* amorphous In-Ga-Zn oxide (In:Ga:Zn = 2:1:1), O atom (neighbours Ga at 1.93 Å (which has 5 O), Zn at 1.98 Å (4 O), In at 2.25 Å (5 O), In at 2.37 Å (5 O); 2.55 Å from the defect) at an O vacancy (charge 0; the missing O was bonded to 1 In, 1 Ga and 1 Zn; nearest metals Ga at 1.4 Å, In at 1.8 Å, Zn at 2.0 Å, In at 3.6 Å and In at 3.8 Å): LAK ΔSCF on r2SCAN geometries (remark: not checked against measurements; a learned potential made the glass) O 1s BE shift vs. mean O BE of the defect-free film -0.40 eV
* CH3N(CH)CH3 adsorbate on Ir(111): rev-vdW-DF2 (remark: this method missed its lab check) formation energy referenced to gas-phase CH4, NH3 and H2 1.65 eV
* an adlayer of dmap on Al/Ni-terminated NiAl(110), 0.94 nm² cell, dmap: 1-dimethylamino-2-propoxide: rev-vdW-DF2 work function for an areal density of 4.3 adsorbates per nm² 3.69 eV, Δq_Bader per adsorbate (mean, negative for electron gain) at 4.3 nm⁻² -0.86 e
* gas-phase dissociative electron attachment e⁻ + GaHMe2 → GaMe2 + H⁻: PBE0-D3(BJ)//ωB97X-D3(BJ) (remark: not checked against measurements) thermodynamic threshold energy at 0 K 2.70 eV
* indium(III) arsenide (InAs), N interstitial (N_i): hybrid DFT (HSE06) (remark: a lower state may be missing; this method missed its lab check) highest thermodynamically stable charge state 1 e, lowest stable charge state 0.00 e
* h-BN-like bulk AlN (layers kept flat) with 25 cat.% In filling consecutive basal planes one at a time, stress-free, Al36In12N48 cell: DFT (r2SCAN) (remark: not checked against measurements) total energy relative to the wurtzite structure 393.2 meV per formula unit
* amorphous In-Ga-Zn oxide (In:Ga:Zn = 3:1:1), O atom (bonded to 2 In and 1 Ga; 2.74 Å from the defect) at an O vacancy holding one H (charge +1; as H on metal; the missing O was bonded to 3 In and 1 Ga; nearest metals Ga at 2.0 Å, In at 2.3 Å, In at 2.4 Å, In at 2.5 Å and In at 2.9 Å): DFT (r2SCAN) (remark: such values missed their lab check; a learned potential made the glass) ¹⁷O QCC (C_Q) 3.79 MHz, EFG tensor asymmetry 0.24
* Be substituted at the W position in non-crystalline WN, mean over sites: DFT (r2SCAN) (remark: not checked against measurements; a learned potential made the glass; some hops differ from the host atom's; only 2 sites gave a value; sites were chosen for an easy hop of the host's atom) binding energy of the solute–V_W pair at neighbouring sites (positive = bound) 0.31 eV
* wurtzite ZnO with Sc on 4.17% of the cation sites and compensating vacancies on 2.08% of the cation sites, stress-free, one quasi-random Zn45Sc2O48 cell, single domain: DFT (LDA) (remark: not checked against measurements) piezoelectric stress constant e31 -0.40 C/m2, piezoelectric stress constant e15 -0.50 C/m2, piezoelectric modulus e31,f of a laterally clamped film -2.39 C/m2
* elementary step SiBrI3* + * → SiBrI2* + I* on C54-TiSi2(111) with Si termination: optB88-vdW//rev-vdW-DF2 (remark: the same calculation in rev-vdW-DF2 missed its lab check) intrinsic activation energy of the surface step, from the adsorbed reactant 0.12 eV, Ea,app (from the gas-phase reactant) -0.72 eV
* α-cristobalite SiO2(101) with 4.9 NH2 per nm², surface N atom (bonded to 2 H and Si; 0.4 Å below the surface's top heavy atom; one of 4 alike): r2SCAN ΔSCF on r2SCAN+rVV10 geometries (remark: its lab check passed, but had no case like this; one of several forms of this termination; the surface is metastable, as it has a lower form) binding energy Eb of the nitrogen 1s level with respect to the vacuum level on a scale anchored to one measured peak 403.08 eV
* LiNbO3-type lithium tantalate, Zr on the Ta site (Zr_Ta): DD-RSH-CAM (remark: a further charge may be stable; this method missed its lab check) highest thermodynamically stable charge state 3 e, lowest stable charge state -1 e